Simulation summary

## CrI2 (chromium iodide) (P21), +3% biaxial strain in the (010) plane
r2SCAN+D3(BJ) results
distance from I to its farthest first-shell neighbor: 2.773 Å
ε_zz (z normal to the (010) plane): -1.852 %

## LiInBr2I2 (P2/m), -1% biaxial strain in the (100) plane
PBE+D3(BJ) results
distance from I to its farthest first-shell neighbor: 2.943 Å
ε_zz (z normal to the (100) plane): 0.528 %

## ordered InCl0.5I0.5 (Amm2), -1.5% uniaxial strain along [010]
rev-vdW-DF2 results
distance from I to its farthest first-shell neighbor: 3.319 Å
average transverse strain: 0.612 %

## InI (indium iodide) (Cmcm), at 3 GPa
r2SCAN meta-GGA results
distance from I to its farthest first-shell neighbor: 3.345 Å
volumetric change: -12.42 %